transition-state theory on optB88-vdW//r2SCAN+rVV10 (no better than guessing on published processes) predicts that the initial uptake of MoF6 after the inhibitor aniline (100 Pa; a layer with a one-molecule gap in each cell wherever it stays) on bare W(110) versus amorphous Si3N4 with 4.3 NH2 and 4.3 NH per nm² (precursor at 10 Pa) (remark: r2SCAN+rVV10 missed its lab check on sticking probabilities; first steps on ideal surfaces, not a film's selectivity; one patch of a glass that a learned potential made; the slab has a lower form; this approach missed its lab check on selectivity; uptake on W(110) is rough) has a log10[uptake rate on W(110) / uptake rate on Si3N4] at 250 °C of 0.5 and a log10[uptake rate on W(110) / uptake rate on Si3N4] at 400 °C of 1.8.